clean AlN(0001)-(2×2) surface with Al adatoms, neutral Y atom on Al's site, simulation box cross-sectional area: 1.00 nm2; r2SCAN+rVV10 (remark: includes a rearrangement of the surface); Hirshfeld charge of the Y atom (in an adatom's place): 0.46 e; Hirshfeld charge of the Y atom (in the top atomic layer (a site that bears an adatom)): 0.63 e; Hirshfeld charge of the Y atom (in the top atomic layer (a threefold site)): 0.64 e; Hirshfeld charge of the Y atom (in the third atomic layer): 0.64 e; Hirshfeld charge of the Y atom (in the fifth atomic layer): 0.65 e